{"formula": "product complex of the gas-phase ligand exchange NiCl2 + Al(N(CH3)2)3 → Ni(N(CH3)2)Cl + Al(N(CH3)2)2Cl", "case": "spin multiplicity 3", "xc": "ωB97X-V", "Ni-N distance (additional bond between the two reactants) [Å]": 2.00, "Ni-N Mayer bond order (additional bond between the two reactants)": 0.59, "total Hirshfeld charge on the first reactant's atoms [e]": -0.20, "net spin population on the first reactant's atoms": 1.75}